Relaxed structures from a DFT study of these cases:
- an O vacancy with added 2 F near the interface of HfO2/SiO2 on Si(001) (model 2)
- an O vacancy near the interface of HfO2/SiO2 on Si(001) (model 2)

They can include metastable forms and reference structures, such as a clean host or a free molecule. Learned potentials proposed many of the starting structures, and made any amorphous part.

A periodic cell (F2H4Hf33O129Si122, charge +2), relaxed in r2SCAN:
290
Lattice="10.8885 0 0 0 10.8885 0 -0.2638 -0.329 39.0348" pbc="T T T"
O 7.944 7.983 0.188
O 2.733 8.071 0.24
O 2.66 2.568 0.345
Si 1.649 6.886 0.527
Si 9.013 9.179 0.499
Si 7.351 1.631 0.572
Si 6.825 6.874 0.623
Si 1.564 1.413 0.683
Si 8.972 3.447 0.651
Si 3.736 3.716 0.746
Si 3.843 9.194 0.674
Si 10.772 8.02 1.702
Si 5.462 2.516 1.823
Si 10.757 2.537 1.915
Si 8.024 5.231 1.869
Si 2.606 5.315 2.037
Si 5.356 8.034 2.042
Si 2.67 10.72 2.001
Si 8.082 10.765 2.006
Si 9.454 6.635 3.149
Si 1.211 9.337 3.214
Si 4.085 1.2 3.263
Si 9.507 1.153 3.343
Si 1.199 3.938 3.292
Si 6.687 3.917 3.278
Si 6.694 9.429 3.346
Si 4.011 6.632 3.357
Si 2.653 2.569 4.604
Si 8.084 2.553 4.635
Si 10.753 5.312 4.646
Si 2.59 8.01 4.634
Si 8.107 7.994 4.599
Si 5.356 5.249 4.694
Si 10.831 10.675 4.69
Si 5.343 10.752 4.729
Si 1.313 1.188 5.98
Si 6.731 1.219 6.028
Si 3.978 3.909 6.027
Si 9.421 3.926 5.995
Si 1.253 6.645 5.998
Si 6.736 6.64 5.981
Si 9.438 9.337 6.016
Si 3.954 9.36 6.008
Si 10.815 2.552 7.336
Si 5.345 7.989 7.349
Si 5.364 2.565 7.4
Si 2.617 5.289 7.377
Si 8.07 5.28 7.373
Si 10.796 7.988 7.394
Si 2.625 10.724 7.393
Si 8.076 10.72 7.379
Si 4.004 1.184 8.724
Si 9.447 1.209 8.709
Si 1.262 3.915 8.714
Si 3.988 6.644 8.737
Si 9.427 6.625 8.729
Si 6.702 9.345 8.71
Si 1.26 9.359 8.746
Si 6.729 3.932 8.752
Si 2.644 2.558 10.066
Si 8.124 2.581 10.118
Si 5.356 5.286 10.112
Si 10.774 5.258 10.091
Si 2.631 8.01 10.126
Si 8.058 7.983 10.088
Si 5.356 10.706 10.087
Si 10.753 10.705 10.093
Si 1.244 1.204 11.366
Si 6.752 1.174 11.393
Si 4.016 3.889 11.439
Si 1.222 6.625 11.429
Si 9.463 3.95 11.54
Si 6.724 6.636 11.475
Si 9.379 9.345 11.464
Si 4.007 9.375 11.482
Si 2.608 5.262 12.746
Si 2.581 -0.106 12.76
Si -0.004 2.54 12.833
Si 5.437 2.521 12.777
Si 10.736 7.97 12.824
Si 8.021 10.713 12.845
Si 8.068 5.323 12.921
Si 5.397 8.015 12.855
Si 3.971 1.234 14.089
Si 9.481 1.175 14.114
Si 3.982 6.603 14.067
Si 1.241 9.371 14.067
Si 1.422 3.847 14.209
Si 6.739 3.881 14.232
Si 9.357 6.742 14.333
Si 6.613 9.442 14.307
Si 4.958 4.918 15.336
Si 10.643 5.028 15.333
Si 2.744 8.12 15.346
F 6.696 1.172 15.435
Si 10.652 10.545 15.448
Si 7.937 2.241 15.515
Si 3.424 3.104 15.453
Si 4.814 10.494 15.596
F 9.497 3.933 15.691
Si 8.257 8.482 15.719
O 3.813 9.229 15.868
O 9.51 9.491 15.988
H 0.426 0.284 16.62
O 1.987 7.404 16.575
H 5.26 5.299 16.743
O 0.391 5.299 16.773
O 3.79 2.693 17.002
O 4.853 0.304 17.062
O 8.28 2.115 17.095
O 7.545 8.335 17.18
Si 1.155 6.453 17.581
Si 4.614 1.65 17.951
O -0.001 7.337 18.25
O 7.584 -0.144 18.411
Si 7.648 1.498 18.484
O 6.094 2.05 18.503
O 2.167 5.645 18.542
Si 7.579 9.136 18.622
O 3.872 7.494 19.088
O 3.592 1.538 19.216
O 8.916 8.673 19.393
O 6.321 8.577 19.496
O 4.175 10.016 19.463
O 8.603 2.011 19.666
Si 3.082 6.228 19.742
Si 10.329 7.916 19.657
Si 4.751 8.582 19.913
Si 3.623 0.366 20.314
O 4.21 5.224 20.266
O 0.58 8.792 20.314
O 10.429 3.837 20.6
O 9.924 6.62 20.604
O 6.807 5.825 20.816
Si 9.636 2.426 20.891
O 2.012 6.588 20.926
O 2.208 -0.093 20.989
O 10.727 1.186 21.057
Si 5.432 5.148 21.329
O 4.265 8.382 21.46
O 4.566 0.727 21.554
O 5.569 3.593 21.701
O 6.971 10.486 21.722
Hf 8.266 6.706 21.805
Hf 1.939 8.53 21.777
Hf 0.253 5.258 21.876
Si 1.007 0.568 21.98
O 9.115 8.656 22.224
O 8.759 2.474 22.256
Si 5.704 0.247 22.556
O 6.839 7.993 22.691
Si 7.728 9.394 22.672
O 0.663 10.032 22.726
O 5.092 5.794 22.833
O 9.24 5.453 22.904
O 1.68 1.587 22.988
O 0.57 7.387 23.002
O 0.026 3.695 23.069
O 2.043 5.056 23.151
O 6.12 1.515 23.485
Hf 5.428 3.528 23.647
O 2.928 8.224 23.566
Hf 4.933 7.74 23.67
O 5.421 10.011 23.723
Hf 9.151 3.365 23.983
O 8.206 10.118 24.039
Hf 10.357 8.905 24.086
Hf 1.647 3.221 24.157
O 3.7 2.796 24.329
O 7.216 4.011 24.305
Hf 1.957 6.592 24.509
O 8.941 7.756 25.014
Hf 6.724 0.384 25.25
O -0.103 2.44 25.244
O 3.82 6.548 25.199
O 8.285 1.88 25.304
O 6.155 7.503 25.323
O 0.639 5.241 25.359
O 0.106 10.285 25.451
O 0.654 7.853 25.65
O 5.222 4.34 25.88
O 9.104 4.498 25.964
Hf 9.968 6.359 26.148
O 5.849 1.924 26.174
O 2.076 3.38 26.171
Hf 9.826 0.85 26.308
Hf 3.925 2.675 26.44
Hf 7.178 3.591 26.423
Hf 7.475 8.547 26.517
O 5.745 10.012 26.466
O 8.244 10.466 26.541
Hf 5.162 6.251 26.775
Hf 0.246 3.729 27.054
O 3.307 0.877 27.198
Hf 1.241 9.468 27.192
O 3.111 8.707 27.3
O 8.943 7.53 27.524
O 6.846 5.224 27.557
O 9.739 2.345 27.705
O 0.062 0.065 27.911
O -0.136 5.582 27.887
O 6.214 7.748 27.888
Hf 4.529 10.052 28.152
O 7.253 2.785 28.325
O 3.869 3.366 28.349
O 3.815 6.09 28.258
O 1.127 2.701 28.538
O 0.755 8.067 28.521
O 6.475 10.054 29.116
Hf 2.835 1.707 29.152
O 2.36 10.215 29.182
Hf 9.934 7.116 29.316
Hf 2.731 7.601 29.251
O 4.643 0.813 29.377
Hf 10.481 1.383 29.456
Hf 7.172 4.476 29.543
O 8.608 0.712 29.621
Hf 6.611 1.25 29.567
O 4.415 8.561 29.688
O 8.89 5.416 29.753
Hf 6.363 8.059 29.942
Hf 4.107 4.648 30.008
O 5.9 5.974 30.018
O 8.509 8.361 30.118
O 5.669 3.15 30.281
O 1.424 1.23 30.518
O 2.695 5.944 30.524
O 2.906 3.156 30.827
O 10.488 10.399 30.791
O 10.464 2.846 31.044
O -0.166 6.435 31.029
O 1.864 8.195 31.06
Hf 1.619 10.165 31.172
Hf 8.51 10.255 31.212
O 7.845 3.804 31.401
O 7.019 1.082 31.506
Hf 9.693 4.709 31.585
O 6.738 9.188 31.692
Hf 1.362 2.696 32.019
O 3.366 10.408 32.053
O 4.924 4.675 32.164
Hf 1.561 6.509 32.243
Hf 6.154 2.826 32.325
O 0.804 4.566 32.503
O 5.399 7.364 32.574
O 1.095 0.703 32.909
O 4.729 1.572 32.96
Si 6.161 8.696 33.132
Si 4.739 5.964 33.154
O 8.863 10.303 33.194
Si 4.181 0.106 33.303
O 9.009 5.393 33.302
O 3.181 6.235 33.382
O 0.58 7.605 33.582
O 5.253 9.862 33.784
O 6.629 3.311 34.184
O 7.39 8.399 34.163
Si 1.647 0.884 34.412
O 1.582 2.584 34.385
O 5.608 5.743 34.498
O 3.125 0.301 34.572
Si 8.545 9.504 34.554
Si 9.25 5.149 34.861
O 10.183 3.803 35.025
Si 0.035 7.642 35.077
Si 6.429 4.533 35.184
O 9.894 8.888 35.235
Si 0.804 3.549 35.506
O 10.069 6.348 35.547
O 0.713 0.379 35.627
O 1.653 4.88 35.734
O 7.887 4.998 35.716
O 7.898 10.402 35.777
O 1.341 7.553 36.094
O 5.514 4.227 36.498
Si 1.938 6.165 36.681
O 0.742 2.658 36.867
O 3.554 6.185 36.905
Si 0.215 1.128 36.971
O 9.503 1.101 37.121
Si 8.337 -0.018 37.237
Si 4.688 5.178 37.486
O 7.097 0.658 38.083
O 1.164 5.865 38.114
O 8.971 9.648 38.139
O 0.838 0.436 38.302
H 9.092 3.529 38.312
O 3.93 4.126 38.444
O 5.745 6.06 38.355
H 4.207 9.455 38.502

A periodic cell (F2H4Hf33O129Si122, charge +2), relaxed in r2SCAN:
290
Lattice="10.8885 0 0 0 10.8885 0 -0.2638 -0.329 39.0348" pbc="T T T"
O 7.937 8.017 0.232
O 2.731 8.111 0.275
O 2.654 2.61 0.384
Si 9.013 9.209 0.537
Si 7.359 1.662 0.595
Si 1.652 6.921 0.558
Si 1.562 1.448 0.713
Si 8.973 3.485 0.69
Si 6.816 6.906 0.659
Si 3.838 9.234 0.72
Si 3.737 3.752 0.783
Si 10.772 8.054 1.745
Si 5.464 2.55 1.859
Si 8.019 5.268 1.913
Si 10.756 2.574 1.956
Si 2.664 10.762 2.047
Si 8.083 10.803 2.043
Si 2.607 5.356 2.078
Si 5.352 8.072 2.086
Si 9.449 6.675 3.196
Si 4.082 1.246 3.307
Si 1.196 3.982 3.336
Si 6.679 3.956 3.322
Si 1.205 9.38 3.262
Si 9.499 1.196 3.388
Si 4.004 6.677 3.407
Si 6.691 9.473 3.388
Si 8.103 8.041 4.649
Si 2.651 2.617 4.655
Si 8.077 2.598 4.686
Si 5.351 5.293 4.744
Si 10.749 5.357 4.697
Si 2.586 8.059 4.69
Si 10.823 10.721 4.741
Si 5.344 10.801 4.777
Si 1.305 1.238 6.033
Si 9.409 3.976 6.049
Si 6.728 6.691 6.033
Si 6.724 1.27 6.088
Si 3.969 3.963 6.085
Si 1.244 6.697 6.056
Si 3.952 9.418 6.061
Si 9.432 9.385 6.074
Si 10.807 2.606 7.391
Si 2.609 5.346 7.443
Si 8.065 5.338 7.434
Si 5.339 8.044 7.404
Si 8.071 10.768 7.443
Si 5.357 2.624 7.462
Si 10.79 8.04 7.463
Si 2.621 10.78 7.452
Si 3.987 1.253 8.789
Si 9.447 1.259 8.771
Si 1.239 3.979 8.777
Si 6.712 4.006 8.817
Si 3.974 6.718 8.801
Si 9.42 6.678 8.804
Si 1.266 9.412 8.812
Si 6.699 9.389 8.777
Si 2.621 2.636 10.133
Si 5.335 10.753 10.134
Si 8.126 2.654 10.161
Si 10.772 5.323 10.183
Si 5.34 5.375 10.183
Si 8.053 8.03 10.174
Si 2.619 8.067 10.22
Si 10.767 10.761 10.162
Si 6.737 1.242 11.397
Si 1.244 1.272 11.449
Si 3.951 4.021 11.498
Si 9.42 9.375 11.53
Si 9.449 4.006 11.617
Si 1.212 6.686 11.551
Si 6.706 6.703 11.584
Si 4 9.444 11.57
Si 5.376 2.597 12.718
Si 8.045 -0.098 12.813
Si 2.57 -0.042 12.857
Si -0.016 2.6 12.917
Si 2.579 5.349 12.928
Si 8.034 5.342 13.017
Si 10.721 8 12.978
Si 5.381 8.101 12.973
Si 9.453 1.199 14.135
Si 3.964 1.397 14.099
Si 6.61 3.87 14.224
Si 1.247 9.441 14.199
Si 3.947 6.742 14.262
Si 6.722 9.568 14.305
Si 1.35 3.881 14.369
Si 9.321 6.709 14.48
Si 4.946 4.993 15.42
Si 5.02 -0.128 15.511
Si 8.144 2.555 15.502
Si 3.397 3.206 15.536
Si 10.617 10.615 15.531
Si 0.004 5.319 15.628
Si 2.86 8.409 15.564
F 9.107 3.833 15.737
O 4.032 9.509 15.724
Si 8.264 8.527 15.763
O 1.194 6.404 15.952
O 9.515 9.528 16.085
H 0.348 0.413 16.693
H 5.354 5.29 16.819
O 7.95 1.879 16.945
O 5.138 0.559 16.973
O 3.789 2.789 17.083
F 10.646 4.813 17.13
O 2.377 8.201 17.113
O 7.486 8.383 17.194
Si 1.439 6.926 17.474
Si 4.658 1.75 17.989
O 0.022 7.36 18.099
O 2.227 5.803 18.344
O 7.508 -0.15 18.536
Si 7.576 1.479 18.499
O 6.079 2.139 18.692
Si 7.59 9.132 18.657
O 4.081 7.343 19.131
O 3.577 1.435 19.159
O 8.98 8.679 19.326
O 4.233 9.918 19.398
O 8.683 2.039 19.517
Si 10.37 7.874 19.547
O 6.417 8.519 19.605
Si 3.123 6.143 19.662
Si 4.827 8.515 19.938
O 4.141 5.024 20.194
O 0.638 8.711 20.226
Si 3.651 0.262 20.25
O 9.937 6.573 20.472
O 10.507 3.771 20.551
O 6.74 5.758 20.716
Si 9.689 2.371 20.797
O 2.051 6.521 20.841
O -0.136 1.105 20.947
O 2.237 10.703 20.94
Si 5.391 5.044 21.247
O 4.588 0.65 21.488
O 4.265 8.372 21.463
Hf 8.24 6.66 21.642
O 5.584 3.504 21.656
Hf 1.959 8.458 21.725
O 6.986 10.43 21.712
Hf 0.251 5.223 21.814
Si 1.016 0.494 21.901
O 8.8 2.397 22.158
O 9.102 8.59 22.18
Si 5.702 0.183 22.522
O 6.825 7.906 22.628
O 5.049 5.713 22.749
Si 7.711 9.307 22.651
O 0.662 9.963 22.657
O 9.188 5.415 22.75
O 1.651 1.543 22.904
O 0.572 7.309 22.933
O -0.004 3.705 23.061
O 2.042 4.993 23.098
O 6.1 1.457 23.451
O 2.918 8.153 23.53
Hf 5.416 3.486 23.598
Hf 4.924 7.669 23.621
O 5.41 9.946 23.685
Hf 9.121 3.278 23.912
Hf 10.357 8.822 24.024
O 8.167 10.002 24.041
Hf 1.627 3.157 24.105
O 3.691 2.753 24.288
O 7.209 3.947 24.253
Hf 1.962 6.516 24.461
O 8.949 7.673 24.962
Hf 6.704 0.332 25.219
O 8.279 1.811 25.248
O -0.117 2.367 25.181
O 3.822 6.481 25.16
O 0.657 5.177 25.337
O 6.147 7.459 25.273
O 0.081 10.207 25.398
O 0.652 7.782 25.589
O 5.228 4.311 25.84
O 9.102 4.436 25.892
O 5.843 1.892 26.13
O 2.058 3.291 26.123
Hf 9.975 6.292 26.11
Hf 9.823 0.785 26.264
Hf 3.932 2.673 26.395
Hf 7.181 3.546 26.384
Hf 7.503 8.499 26.44
O 5.728 9.978 26.438
O 8.234 10.423 26.521
Hf 5.168 6.229 26.747
Hf 0.232 3.663 27.005
Hf 1.217 9.378 27.144
O 3.346 0.897 27.232
O 3.112 8.714 27.224
O 6.847 5.18 27.519
O 8.961 7.491 27.472
O 9.736 2.278 27.659
O 6.263 7.713 27.832
O 0.077 0.009 27.867
O -0.172 5.496 27.851
Hf 4.507 10.057 28.12
O 3.829 6.129 28.244
O 7.24 2.745 28.292
O 3.883 3.422 28.303
O 1.121 2.672 28.508
O 0.749 7.963 28.459
Hf 2.891 1.808 29.145
O 6.479 10.058 29.07
O 2.33 10.006 29.181
Hf 9.932 7.064 29.281
Hf 2.727 7.654 29.256
O 4.614 0.776 29.419
Hf 10.512 1.332 29.421
Hf 7.171 4.441 29.509
O 8.616 0.715 29.63
Hf 6.604 1.221 29.56
O 4.459 8.554 29.645
O 8.883 5.379 29.734
Hf 6.407 8.066 29.869
Hf 4.13 4.715 29.986
O 5.933 5.975 29.987
O 8.55 8.366 30.065
O 5.652 3.146 30.255
O 1.495 1.2 30.474
O 2.721 5.98 30.525
O 2.902 3.212 30.789
O 10.505 10.416 30.785
O 10.495 2.805 31.012
O -0.163 6.381 30.997
O 1.816 8.171 31.073
Hf 1.634 10.14 31.161
Hf 8.528 10.253 31.212
O 7.845 3.758 31.37
O 6.997 1.058 31.5
Hf 9.695 4.662 31.561
O 6.779 9.133 31.666
Hf 1.383 2.68 31.993
O 4.942 4.701 32.14
O 3.372 10.343 32.059
Hf 1.547 6.479 32.24
Hf 6.136 2.826 32.302
O 0.798 4.531 32.493
O 5.355 7.389 32.619
O 1.124 0.715 32.905
O 4.665 1.591 32.88
Si 6.173 8.703 33.117
Si 4.727 5.966 33.16
O 8.863 10.308 33.198
Si 4.187 0.109 33.274
O 9.012 5.343 33.281
O 3.161 6.192 33.385
O 0.563 7.571 33.578
O 5.316 9.922 33.745
O 6.567 3.284 34.182
O 7.392 8.404 34.164
Si 1.674 0.894 34.413
O 1.609 2.591 34.395
O 5.595 5.727 34.501
O 3.152 0.303 34.561
Si 8.545 9.509 34.561
Si 9.249 5.121 34.845
O 10.2 3.792 35.025
Si 0.021 7.627 35.073
Si 6.409 4.513 35.185
O 9.897 8.886 35.231
Si 0.821 3.549 35.512
O 10.041 6.338 35.533
O 0.75 0.385 35.639
O 7.883 4.953 35.69
O 1.653 4.886 35.762
O 7.908 10.401 35.797
O 1.322 7.548 36.097
O 5.515 4.245 36.525
Si 1.936 6.175 36.702
O 0.759 2.664 36.877
O 3.553 6.203 36.926
Si 0.239 1.133 36.98
O 9.526 1.101 37.121
Si 8.35 -0.006 37.254
Si 4.692 5.202 37.511
O 7.12 0.688 38.105
O 1.171 5.897 38.145
O 8.975 9.666 38.172
O 0.851 0.462 38.33
H 9.098 3.566 38.352
O 5.746 6.089 38.384
O 3.935 4.158 38.48
H 4.205 9.5 38.552

A periodic cell (F2H4Hf33O129Si122, charge +1, net moment 1 μB), relaxed in r2SCAN:
290
Lattice="10.8885 0 0 0 10.8885 0 -0.2638 -0.329 39.0348" pbc="T T T"
O 7.938 7.981 0.176
O 2.728 8.065 0.232
O 2.653 2.567 0.334
Si 1.641 6.885 0.544
Si 9.008 9.175 0.512
Si 7.342 1.627 0.59
Si 6.823 6.874 0.636
Si 1.559 1.414 0.696
Si 8.961 3.44 0.67
Si 3.834 9.188 0.69
Si 3.73 3.71 0.756
Si 10.764 8.017 1.7
Si 5.451 2.516 1.823
Si 10.753 2.531 1.921
Si 8.015 5.231 1.875
Si 2.602 5.31 2.036
Si 5.351 8.03 2.045
Si 2.66 10.719 2.005
Si 8.077 10.758 2.008
Si 9.449 6.633 3.158
Si 1.204 9.332 3.22
Si 9.501 1.146 3.349
Si 4.078 1.198 3.271
Si 1.193 3.936 3.301
Si 6.679 3.913 3.284
Si 4.006 6.626 3.363
Si 6.686 9.427 3.356
Si 8.078 2.548 4.631
Si 2.647 2.567 4.603
Si 10.747 5.309 4.646
Si 2.586 8.004 4.631
Si 8.1 7.993 4.598
Si 5.349 5.245 4.696
Si 5.335 10.748 4.73
Si 10.825 10.671 4.691
Si 1.309 1.184 5.983
Si 6.724 1.216 6.03
Si 3.972 3.905 6.032
Si 9.414 3.921 5.997
Si 1.248 6.642 6.001
Si 6.731 6.637 5.983
Si 9.432 9.333 6.02
Si 3.946 9.355 6.012
Si 10.81 2.548 7.331
Si 5.338 7.985 7.345
Si 5.359 2.56 7.397
Si 2.611 5.286 7.375
Si 8.063 5.275 7.37
Si 10.792 7.984 7.39
Si 2.619 10.719 7.391
Si 8.068 10.717 7.376
Si 3.999 1.179 8.725
Si 9.441 1.204 8.708
Si 1.257 3.91 8.714
Si 3.983 6.64 8.737
Si 9.422 6.621 8.726
Si 6.695 9.341 8.71
Si 1.254 9.355 8.747
Si 6.722 3.929 8.754
Si 2.638 2.553 10.059
Si 8.12 2.579 10.111
Si 5.348 5.28 10.107
Si 10.769 5.253 10.083
Si 2.628 8.008 10.121
Si 8.054 7.978 10.079
Si 5.351 10.702 10.081
Si 10.744 10.7 10.087
Si 1.238 1.197 11.363
Si 6.749 1.17 11.389
Si 4.01 3.882 11.439
Si 1.218 6.62 11.423
Si 9.459 3.947 11.536
Si 6.719 6.633 11.469
Si 9.373 9.338 11.462
Si 4.003 9.373 11.483
Si 2.602 5.257 12.737
Si -0.009 2.537 12.822
Si 5.433 2.512 12.765
Si 5.397 8.011 12.845
Si 10.732 7.964 12.811
Si 8.014 10.707 12.834
Si 2.575 10.78 12.75
Si 8.062 5.319 12.909
Si 3.966 1.229 14.086
Si 9.475 1.172 14.106
Si 3.977 6.6 14.056
Si 1.237 9.364 14.061
Si 1.41 3.848 14.207
Si 6.733 3.876 14.223
Si 9.351 6.738 14.326
Si 6.608 9.438 14.307
Si 4.946 4.909 15.318
Si 10.634 5.03 15.319
Si 2.748 8.12 15.328
F 6.696 1.173 15.45
Si 3.41 3.099 15.432
Si 10.644 10.538 15.431
Si 7.936 2.245 15.501
Si 4.814 10.491 15.575
F 9.491 3.936 15.701
Si 8.255 8.477 15.699
O 3.81 9.229 15.868
O 9.504 9.488 15.994
H 0.419 0.279 16.603
O 2.007 7.401 16.575
H 5.244 5.286 16.728
O 0.376 5.309 16.767
O 3.783 2.689 16.992
O 4.856 0.291 17.058
O 8.28 2.121 17.09
O 7.55 8.327 17.176
Si 1.155 6.459 17.559
Si 4.611 1.644 17.925
O 0.01 7.358 18.24
O 7.591 -0.145 18.415
Si 7.644 1.499 18.465
O 6.088 2.043 18.5
O 2.145 5.647 18.547
Si 7.579 9.133 18.604
O 3.875 7.484 19.095
O 3.593 1.534 19.203
O 8.905 8.663 19.404
O 6.322 8.58 19.495
O 4.163 10.004 19.468
Si 10.331 7.924 19.639
O 8.592 2.013 19.663
Si 3.071 6.224 19.736
Si 4.754 8.577 19.91
Si 3.622 0.369 20.301
O 4.188 5.212 20.273
O 0.571 8.801 20.319
O 10.427 3.833 20.604
O 9.934 6.623 20.59
O 6.79 5.832 20.803
Si 9.628 2.421 20.878
O 2.008 6.595 20.929
O 2.209 -0.088 20.991
O 10.721 1.183 21.049
Si 5.422 5.147 21.32
O 4.563 0.73 21.547
O 4.272 8.377 21.463
O 5.572 3.594 21.697
O 6.972 10.495 21.726
Hf 8.261 6.72 21.768
Hf 1.939 8.536 21.766
Hf 0.246 5.266 21.86
Si 1.004 0.573 21.973
O 9.114 8.664 22.23
O 8.762 2.47 22.254
Si 5.699 0.253 22.551
O 6.836 7.996 22.681
Si 7.723 9.397 22.673
O 0.663 10.04 22.728
O 5.087 5.79 22.83
O 9.218 5.465 22.876
O 1.666 1.601 22.98
O 0.566 7.393 23.001
O 0.014 3.723 23.08
O 2.041 5.061 23.148
O 6.109 1.522 23.485
Hf 5.42 3.541 23.641
O 2.925 8.229 23.562
Hf 4.928 7.744 23.656
O 5.414 10.017 23.719
Hf 9.139 3.37 23.975
O 8.192 10.116 24.048
Hf 10.357 8.906 24.078
Hf 1.638 3.229 24.154
O 3.693 2.806 24.326
O 7.208 4.017 24.304
Hf 1.954 6.597 24.501
O 8.941 7.761 25.015
Hf 6.714 0.39 25.246
O -0.112 2.445 25.241
O 3.817 6.553 25.194
O 8.277 1.885 25.301
O 6.151 7.511 25.315
O 0.641 5.249 25.363
O 0.098 10.29 25.45
O 0.653 7.859 25.648
O 5.216 4.347 25.881
O 9.1 4.506 25.959
Hf 9.968 6.366 26.148
O 5.842 1.93 26.176
O 2.067 3.379 26.169
Hf 9.818 0.856 26.306
Hf 3.92 2.684 26.437
Hf 7.173 3.597 26.419
Hf 7.474 8.554 26.507
O 5.737 10.018 26.462
O 8.235 10.475 26.544
Hf 5.16 6.261 26.769
Hf 0.239 3.734 27.051
O 3.304 0.886 27.197
Hf 1.234 9.475 27.188
O 3.105 8.717 27.296
O 8.94 7.538 27.522
O 6.843 5.232 27.551
O 9.733 2.35 27.703
O 0.056 0.072 27.909
O -0.142 5.585 27.888
O 6.215 7.756 27.882
Hf 4.522 10.063 28.149
O 7.249 2.793 28.322
O 3.861 3.376 28.346
O 3.812 6.102 28.251
O 1.12 2.708 28.537
O 0.75 8.073 28.517
O 6.467 10.064 29.111
Hf 2.83 1.717 29.152
Hf 2.726 7.61 29.247
O 2.355 10.223 29.18
Hf 9.927 7.126 29.316
O 4.638 0.823 29.376
Hf 10.477 1.389 29.457
Hf 7.167 4.485 29.539
O 8.604 0.72 29.62
Hf 6.608 1.258 29.566
O 4.411 8.569 29.682
O 8.883 5.428 29.752
Hf 6.36 8.07 29.938
Hf 4.102 4.658 30.006
O 5.896 5.984 30.011
O 8.506 8.372 30.116
O 5.664 3.158 30.275
O 1.421 1.237 30.519
O 2.688 5.953 30.516
O 2.901 3.165 30.826
O 10.484 10.41 30.791
O 10.46 2.848 31.048
O -0.17 6.443 31.025
O 1.858 8.204 31.056
Hf 1.616 10.173 31.175
Hf 8.505 10.269 31.222
O 7.843 3.808 31.392
O 7.017 1.091 31.504
Hf 9.69 4.717 31.583
O 6.735 9.2 31.687
Hf 1.358 2.702 32.024
O 3.365 10.411 32.048
O 4.922 4.685 32.155
Hf 1.557 6.518 32.244
Hf 6.15 2.838 32.325
O 0.802 4.575 32.493
O 5.4 7.375 32.561
O 1.097 0.707 32.908
O 4.725 1.579 32.944
Si 4.742 5.976 33.147
Si 6.163 8.705 33.129
O 8.854 10.315 33.2
Si 4.179 0.113 33.299
O 9.002 5.398 33.294
O 3.184 6.248 33.368
O 0.58 7.612 33.58
O 5.252 9.871 33.777
O 6.615 3.322 34.179
O 7.391 8.405 34.155
Si 1.645 0.893 34.416
O 1.575 2.593 34.377
O 5.613 5.756 34.485
O 3.126 0.314 34.565
Si 8.541 9.514 34.565
Si 9.245 5.153 34.856
O 10.181 3.81 35.008
Si 0.036 7.647 35.08
Si 6.419 4.543 35.188
O 9.898 8.896 35.226
Si 0.797 3.557 35.509
O 10.059 6.357 35.534
O 0.717 0.384 35.628
O 1.641 4.89 35.733
O 7.882 5.001 35.706
O 7.89 10.397 35.787
O 1.339 7.552 36.092
O 5.499 4.238 36.49
Si 1.933 6.166 36.7
O 0.731 2.66 36.86
O 3.549 6.182 36.904
Si 0.211 1.127 36.979
O 9.499 1.094 37.103
Si 8.331 -0.022 37.255
Si 4.681 5.178 37.504
O 7.095 0.662 38.087
O 1.153 5.869 38.118
O 8.97 9.644 38.144
O 0.834 0.439 38.303
H 9.075 3.515 38.327
O 3.921 4.117 38.441
O 5.744 6.055 38.359
H 4.2 9.451 38.518
